Simulation summary

| formula | symmetry | system | theory | remark | result |
|---|---|---|---|---|---|
| one Ga atom on free-standing single-layer h-BN with a one-ring hole of six atoms, mono-H-terminated at its 6 rim atoms | - | adatom at its binding site | r2SCAN+rVV10 | - | Bader effective charge of Ga, positive for electron loss 0.24 e; Ga magnetic moment (Hirshfeld) 0.56 μB; N↑ − N↓ 1 μB; nearest-neighbor Ga–H distance 2.07 Å; nearest-neighbor Ga–B distance 2.48 Å |
| HfZrO4 | Pc | Ga on Hf's site next to Si on Hf's site, polar orthorhombic phase, Hf and Zr in alternate (001) planes, charge -1, atom: Ga with 6 O at 1.93 to 2.07 Å, part of the defect | r2SCAN | - | ground-state Bader charge of Ga 2.00 e |
| p(2×1)-O/Mo(110) (0.5 ML, threefold hollow) | - | Ga atom (in C2H6Ga; bonded to 2 C, and to 2 O of the surface) of reacted GaMe3 (split into C2H6Ga (on O) and CH3 (on Mo)), at a coverage of 0.89/nm² | r2SCAN on r2SCAN+rVV10 geometries | other products may be lower | ground-state Bader charge of Ga 1.45 e; Q_Bader of Ga (final state, incl. core-hole charge) 1.74 e; screening electrons gained by the adsorbate with the core hole (Bader count, which overstates charge transfer) 0.46 |
| CuAu-I ordered InGaAs2 | P-4m2 | interstitial As, In and Ga in alternate (001) planes (the real alloy is mostly random), charge +1 | r2SCAN | - | Bader effective charge of an individual Ga atom at a distance of 1.1 Å from the defect center 0.58 e; Bader effective charge of an individual As atom at a distance of 1.2 Å from the defect center -0.20 e; q_Bader(As) for one atom 2.8 Å from the defect center (lower of 2 distinct values at this distance) -0.68 e; partial charge q from Bader analysis of one As atom 2.8 Å away from the defect center, the higher in signed value of 2 types there -0.52 e; Bader effective charge of an individual As atom at a distance of 2.9 Å from the defect center -0.53 e; Bader effective charge of an individual As atom at a distance of 3.1 Å from the defect center -0.67 e |
| bare Ru(0001) surface | - | Ga atom (in ClGa; bonded to Cl, and to 3 Ru of the surface) of reacted GaCl3 (split into ClGa (on Ru) and 2 × Cl (on Ru)), at a coverage of 0.99/nm² | r2SCAN on r2SCAN+rVV10 geometries | other products may be lower | ground-state Bader charge of Ga 0.71 e; Q_Bader of Ga (final state, incl. core-hole charge) 0.61 e; screening electrons gained by the adsorbate with the core hole (Bader count, which overstates charge transfer) 1.07 |
| one Ga atom on a substrate-free 1T-PtS2 single layer with an isolated S vacancy in the upper atomic plane of S | - | in its adsorbed configuration, reached from the upper face | r2SCAN+rVV10 | - | Bader effective charge of Ga, positive for electron loss 0.53 e; Ga magnetic moment (Hirshfeld) 0.04 μB; N↑ − N↓ 1 μB; nearest-neighbor Ga–Pt distance 2.79 Å |
| pristine am-InGaZnO4 surface | - | surface Ga atom (bonded to 4 O, and to S of the adsorbate; 1.7 Å below the adsorbate-free surface's top heavy atom) beside intact adsorbed EtSH, at a coverage of 0.86/nm² | r2SCAN on r2SCAN+rVV10 geometries | one small patch, and a learned potential made the glass; at best metastable, as a reacted form is lower | ground-state Bader charge of Ga 1.82 e; Q_Bader of Ga (final state, incl. core-hole charge) 2.15 e |
| monoclinic gallium sesquioxide | - | oxygen divacancy (VO–VO), charge +2, on the O site with 3 Ga at 1.84 to 1.94 Å, atom: Ga with 2 O at 1.86 Å and 1 Ga at 2.50 Å, 1.4 Å from the defect | r2SCAN | the vacancy's electrons may be shared out unevenly | ground-state Bader charge of Ga 1.06 e; shift in the QTAIM atomic charge of Ga from its value in the defect-free crystal -0.85 e |
| alpha-germanium | - | Ga–H defect pair (Ga_Ge–H_i), at the measured lattice, charge 0, atom: Ga with 1 H at 1.72 Å and 3 Ge at 2.40 Å, part of the defect | r2SCAN | - | ground-state Bader charge of Ga 0.44 e |
| a-SiO2 of ordinary density, built by bond switching, containing one interstitial Ga atom | - | q = 0, average of the lowest-energy sites of the cells | r2SCAN | the glass is a bond-switching model | Bader effective charge of Ga, positive for electron loss 0.28 e; N↑ − N↓ 1 μB |
| rutile germanium(IV) oxide | No. 136 | Ga–vacancy defect pair (GaGe–VO), charge +1, atom: Ga with 5 O at 1.83 to 1.93 Å, part of the defect | r2SCAN | - | ground-state Bader charge of Ga 1.99 e |
| zinc-blende gallium monoarsenide | No. 216 | Mo in an interstitial position (Mo_i), in the q = 0 charge state | r2SCAN | - | ⟨q_Bader⟩ over 4 Ga atoms at 2.6 Å from the defect centre 0.61 e; ⟨q_Bader⟩ over 6 As atoms at 2.9 Å from the defect centre -0.72 e; ⟨q_Bader⟩ over 5 Ga atoms at 4.7 Å from the defect centre 0.67 e; ⟨q_Bader⟩ over 4 As atoms at 5.0 Å from the defect centre -0.64 e |